Simulation summary

According to r²SCAN with HSE06 band edges, Cu on Al's site in luzonite Ga3AlAs4 (space group P-43m) (an ordered alloy) (remark: this method missed its lab check) has a highest stable charge of 0.00 e and a lowest stable charge of -2 e. According to DD-RSH-CAM, a Ni_Hf center in CdI2-type hafnium(IV) sulfide (remark: this method missed its lab check) has a highest stable charge of 0.00 e and a lowest stable charge of -2 e. According to r²SCAN with HSE06 band edges, a Gd_Si center in zircon-type hafnium(IV) silicate (remark: the carriers may be the host's own; a charge may not be stable; this method missed its lab check) has a highest stable charge of 3 e. According to DD-RSH-CAM, a Ni_Ga center in cubic ordered Ga0.875Al0.125As (space group F-43m) (alloy with ordered site occupancy, 4a crystallographic site with 4 adjacent arsenic atoms, 2.46 Å away on average) (remark: a further charge may be stable; this method missed its lab check) has a highest stable charge of 0.00 e and a lowest stable charge of -1 e.